formula; symmetry; case; method; average volume per atom [Å^3/atom]
Sn₃C₅; P4̄3m, #215; -; r²SCAN; 13.0
NiV; Pm3̄m, #221; -; HSEsol; 12.2
Ba₄O₃; P4̄3m, #215; under biaxial strain of +3.6% in the (111) plane; mBEEF; 32.8
CsBeAs; P6₃/mmc, #194; -; r2SCAN+rVV10; 26.0
In₆N₂PAs₃; P3m1, #156; -; GGA-PBEsol; 23.1
Cu₃Y₃SeS₅; P31m, #157; -; GGA-PBEsol; 22.5
B₂NP; I4̄2d, #122; at p = 3 GPa; LAK; 8.6
AuGaTe₂; I4̄2d, #122; -; B1WC; 29.1
TaIr5; Cmmm; -0.75% biaxial strain in the (001) plane; r2SCAN+rVV10+SOC; 14.4
Sn2S2SeTe; P3m1; +0.5% uniaxial strain along [1-100]; r2SCAN+D3(BJ); 26.0
CdTe₅; P2/m, #10; -; HSE06; 31.5
Sc₂Ag₃; I4/mmm, #139; at p = 7.5 GPa; PET-OMat-S (machine-learned potential); 18.1
TiPdNiSn; F-43m; -; GGA-PBEsol; 15.1
BaCaAuP; F4̄3m, #216; -; TM; 26.1
Sc₃PdNi₂; P4/mmm, #123; -; r2SCAN+rVV10; 16.2
ordered LiIn₀.₅Ga₀.₅Te₂; I4̄2m, #121; -; r²SCAN; 31.3